First-principles data

Q: What does DFT (r2SCAN) give for a neutral iridium vacancy (site 1 of 4) in tetragonal Sc2ZrIr9 in P4/mmm, no. 123 (supercell size: 24 atoms)?
A: The electronic density of states near the Fermi level (within about 0.4 eV) is 0.856 states/eV per atom.

Q: What does DFT (PBEsol) give for nickel-site cobalt in orthorhombic ZrNiB4 in Cmmm, no. 65 (substituted fraction x = 1/4)?
A: The substitution energy is -0.46 eV.